First-principles data

formula  system  functional  remark  energy of the transition state less that on the clean surface, both relative to the gas [eV]
reaction Si3H8* → SiH3SiHSiH3* + H* on Si-terminated tetragonal MoSi2(112) precovered with 3.6 (Cp) per nm²  1.65 nm² surface supercell  RPBE//rev-vdW-DF2  the barrier may be too high, as the path starts above the reactants' lowest state; the layer rearranges into a higher form than its reference, and a lower one may exist; the search may have missed a lower arrangement of the layer; the clean surface's cell may differ in width  1.92
the reaction O2* → 2 O* on Ir(211) precovered with 9.1 O per nm²  1.09 nm² cell  rev-vdW-DF2  this method missed its lab check on clean surfaces' barriers; the layer has a lower arrangement that the search missed; the layer rearranges into a higher form than its reference, and a lower one may exist; the search may have missed a lower arrangement of the layer  1.70
the reaction HCl* → Cl* + H* on Al/Rh-terminated RhAl(110) precovered with 7.9 P per nm²  1.01 nm² cell  optB88-vdW//rev-vdW-DF2  the same calculation in rev-vdW-DF2 missed its lab check on clean surfaces' barriers; the layer has a lower arrangement that the search missed; the surface itself rearranges; the search may have missed a lower arrangement of the layer; the clean surface's value is doubtful  -0.24
CH3CH(CH3)OH(a) → CH3C(CH3)OH(a) + H(a) on Ru(0001) precovered with 1.3 2,3-dimethylbutadiene/nm²  1.59 nm² cell, dmbd: 2,3-dimethylbutadiene  rev-vdW-DF2  this method missed its lab check on clean surfaces' barriers; the clean surface's cell may differ in width  0.12
reaction Mo(CH2CHCH2)Cp(CO)2* → Mo(CH2CHCH2)(CO)2* + (Cp)* on Mo(321) precovered with 10.8 H per nm²  1.67 nm² surface supercell  rev-vdW-DF2  this method missed its lab check on clean surfaces' barriers; the barrier may be too high, as the path starts above the reactants' lowest state; the clean surface was searched harder than the layer  2.54
SiH3Cl* → SiH2Cl* + H* over Si-terminated TaSi2(10-12) in the presence of 7.9 CH3O per nm²  1.53 nm² surface supercell  r²SCAN+rVV10//rev-vdW-DF2  the same calculation in rev-vdW-DF2 missed its lab check on clean surfaces' barriers; the layer has a lower arrangement that the search missed; the saddle has no imaginary mode on a rigid slab; the surface itself rearranges; the search may have missed a lower arrangement of the layer; may include a further rebuilding of the surface; the saddle is mainly another motion than the bond's breaking  0.54
the reaction Rh(CH2CHCH2)(CO)2* → Rh(CO)2* + CH2CHCH2* on Rh(211) precovered with 7.5 NH per nm²  1.07 nm² cell  rev-vdW-DF2  this method missed its lab check on clean surfaces' barriers; the layer rearranges into a higher form than its reference, and a lower one may exist; the clean surface's value is doubtful  2.50
the reaction SiH2I2* → SiHI2* + H* on Co/Si-terminated CoSi(100) precovered with 3.4 CO per nm²  1.17 nm² cell  rev-vdW-DF2  this method missed its lab check on clean surfaces' barriers; the clean surface's value is doubtful  -0.23
the reaction Co(CO)3(NO)* → Co(CO)3* + NO* on Si-terminated CoSi2(111) precovered with 5.4 I per nm²  1.12 nm² cell  optB88-vdW//rev-vdW-DF2  the same calculation in rev-vdW-DF2 missed its lab check on clean surfaces' barriers; the clean surface's value is doubtful; only an estimate, as no saddle converged  0.86
TiSi2(111) surface reaction TiCl4* → TiCl3* + Cl* (C54 structure, Si-terminated slab, 5.9 at./nm² of preadsorbed I)  1.36 nm² surface supercell  r²SCAN+rVV10//rev-vdW-DF2  the same calculation in rev-vdW-DF2 missed its lab check on clean surfaces' barriers; the layer has a lower arrangement that the search missed; only an estimate, as no saddle converged; it binds differently on the clean surface  0.62
SiH2CH3–H bond-breaking step SiH3CH3* → SiH2CH3* + H* on Si-terminated t-WSi2(112) with 4.0 N(CH3)2 nm⁻² preadsorbed  1.24 nm² surface supercell  optB88-vdW//rev-vdW-DF2  the same calculation in rev-vdW-DF2 missed its lab check on clean surfaces' barriers; it binds differently on the clean surface  0.60
Al(CH3)2Cl* → Al(CH3)Cl* + CH3* on the (110) face of NiAl, Al/Ni-terminated, with 2.4 acac nm⁻² preadsorbed  1.64 nm² cell, acac: acetylacetonate  RPBE//rev-vdW-DF2  the saddle has no imaginary mode on a rigid slab; the clean surface's cell may differ in width  1.21
the reaction TiI4* → TiI3* + I* on Al-terminated γ-TiAl(110) precovered with 3.7 CH3CH(CH2)CH3 per nm²  1.37 nm² cell  rev-vdW-DF2  this method missed its lab check on clean surfaces' barriers; the surface itself rearranges; the layer rearranges into a higher form than its reference, and a lower one may exist; may include a further rebuilding of the surface; it binds differently on the clean surface; DFT didn't follow the whole path; the clean surface's value is doubtful  1.46
reaction Ni(iPr-dad)2* → Ni(CH3CH(CH3)NCHCHNC(CH3)CH3)(iPr-dad)* + H* on Ni/Si-terminated NiSi(111) precovered with 3.9 Cl per nm²  1.54 nm² cell, iPr-dad: 1,4-diisopropyl-1,4-diazabutadiene  RPBE//rev-vdW-DF2  the layer rearranges into a higher form than its reference, and a lower one may exist; the search may have missed a lower arrangement of the layer; it binds differently on the clean surface  0.90
reaction SiH3CH3* → CH3* + SiH3* on Ni-terminated δ-Ni2Si(100) (axes b < a < c) precovered with 5.7 CO per nm²  1.05 nm² surface supercell  RPBE//rev-vdW-DF2  the layer rearranges into a higher form than its reference, and a lower one may exist; only an estimate, as no saddle converged; the clean surface's value is doubtful  1.48
reaction (Cp)* → cyclo[CCHCHCHCH]* + H* on Si-terminated MnP-type RhSi(011) (axes b < a < c) precovered with 12.6 Si per nm²  1.58 nm² surface supercell  optB88-vdW//rev-vdW-DF2  the same calculation in rev-vdW-DF2 missed its lab check on clean surfaces' barriers; the barrier may be too high, as the path starts above the reactants' lowest state; the surface itself rearranges; the search may have missed a lower arrangement of the layer; the clean surface was searched harder than the layer  0.08
the reaction SiH3N(CH3)2* → N(CH3)2* + SiH3* on Si-terminated NbSi2(10-12) precovered with 6.5 Br per nm²  1.53 nm² cell  r²SCAN+rVV10//rev-vdW-DF2  the same calculation in rev-vdW-DF2 missed its lab check on clean surfaces' barriers; the surface itself rearranges; it binds differently on the clean surface  3.07
Al(CH3)2Cl(ads) → Al(CH3)Cl(ads) + CH3(ads) on θ-CuAl2(001) (Al-terminated, I precoverage 6.8 nm⁻²)  1.46 nm² surface supercell  optB88-vdW//rev-vdW-DF2  the same calculation in rev-vdW-DF2 missed its lab check on clean surfaces' barriers; the saddle has no imaginary mode on a rigid slab; the surface itself rearranges; the layer rearranges into a higher form than its reference, and a lower one may exist; it binds differently on the clean surface  1.65
SiH3CH3* dissociation into SiH2CH3* and H* on Si-terminated Mo3Si(110) with 11.1 preadsorbed C atoms per nm²  1.35 nm² surface supercell  optB88-vdW//rev-vdW-DF2  the same calculation in rev-vdW-DF2 missed its lab check on clean surfaces' barriers; the layer has a lower arrangement that the search missed; the surface itself rearranges; counts from the reactant's rearranged layer; may include a further rebuilding of the surface; it binds differently on the clean surface  1.01